Formula  Space group  System  Functional  Remark  Result
(11-20)-oriented PdNi surface  #166  6.7-Å-thick slab  PBE  -  vacuum work function 4.53 eV
HfO2  -  (100) film, ≈7 Å thick, O → S substitution at the outermost O sites  PBEsol  -  mean nearest-neighbor separation 2.165 Å; thickness between the outermost atoms 7.348 Å; dNN between a substituted site and the rest of the film 2.508 Å
Ru5Pt  #59  nickel incorporated on the ruthenium sublattice (Ni_{Ru}) (next to 1 Pt and 11 Ru), 10% Ni doping  PBEsol  -  N(E) within ~0.4 eV of EF 1.028 states/eV per atom
Li6Cl5Br  #10  tellurium incorporated on the chlorine sublattice (Te_{Cl}) (site 2 of 3), 1 out of 10  PBEsol  -  cell parameter a 6.286 Å; unit cell dimension b 3.667 Å; lattice parameter c 9.199 Å; average distance from the dopant site to its 6 nearest neighbors 2.751 Å; atomic volume change ΔΩ/Ω0 5.064 %
AlNbO4  Pnc2  (010) surface, 11.5 Å film  PBEsol  -  mean nearest-neighbor separation 1.848 Å; vertical distance between the film's topmost and bottommost nuclei 11.21 Å; minimum distance between any two atoms 1.779 Å
LaYO3  P3m1  Zr substituting for Y, 1 in 6  PBE  -  theoretical max. energy gap near EF 3.815 eV; theoretical energy separation between the highest filled and lowest empty states 0.000 eV
Sn2GeSi  R3m  (11-20) surface, 6.4 Å film, hydrogen-capped  PBE  doubtful: it includes the strain energy of another functional's geometry  surface energy γ relative to the bulk crystal and gas-phase H2 0.360 J/m²
(110)-oriented ordered PbS0.5Se0.5 surface  #123  9.2-Å-thick slab  PBE  -  ionisation energy 4.44 eV
(100)-oriented Ni4As3Bi surface  #44  3.7-Å-thick slab  LDA  -  vacuum work function 4.56 eV
In2GaSe2S  Cm  -  PBE+D3(BJ)  -  average nearest-neighbor distance around In (CN = 4) 2.648 Å
C54 TiSi2  Fddd  (010) surface, 10.2 Å film  SCAN  -  N(E) within ~0.2 eV of EF 0.524 states/eV per atom
C15 LaRu2  #227  -  r2SCAN  -  N(E) within ~0.4 eV of EF 1.305 states/eV per atom